First-principles data

- tetragonal Ga4InAgS4Se4 [P-42m, No. 111], [110]–[001] shear strain: +1.5%: r2SCAN (remark: without LO-TO splitting) highest phonon wavenumber at q = 0 (without LO–TO splitting) 349 cm⁻¹
- tetragonal Zn2La2AsSbO2 [P4mm, No. 99], +0.8% biaxial strain parallel to (001): HSE06 (remark: without LO-TO splitting) highest phonon wavenumber at q = 0 (without LO–TO splitting) 406 cm⁻¹